G₀W₀@r2SCAN (with r2SCAN's spin-orbit coupling added) predicts that HfSn₂O₆ (hafnium tin oxide) (Pnnm) has a smallest direct bandgap in single-shot GW (G₀W₀) with spin–orbit effects of 4.22 eV and a calculated G₀W₀+SOC gap difference E_g(direct) − E_g(fundamental) of 0.00 eV.
r²SCAN gives Ta₄AlC₃ MAX phase (101̄0) (remark: on (10−10), with the saddle 0.08 eV below the gas) a kinetic barrier to dissociative adsorption of NH₃ gas with the r2SCAN meta-GGA of 0.00 eV.
r²SCAN predicts that wurtz-stannite Li₂CdSnS₄ has a calculated band-gap energy of 2.45 eV. In the lab, it shows an optical gap of 3.26 eV (diffuse-reflectance spectroscopy).
r2SCAN+rVV10 predicts that intermetallic ScIn₂ (151) (Cmmm) has a surface formation energy of 1.16 J m-2.
r²SCAN gives the (211) surface plane of La₈InAl₇O₂₄ (lanthanum indium aluminum oxide) (Pm3̄m) a surface formation energy of 1.57 J m-2.
r²SCAN gives Cd2ZnSe3 (Imm2) an atomic volume of 26.6 Å3/atom.
PBEsol predicts that ScHf2Sb (Cmcm) has a bulk modulus of 94 GPa.
r²SCAN predicts that FeRh7 (Fm-3m) has a lowest E_f (antisite pair) of 0.44 eV.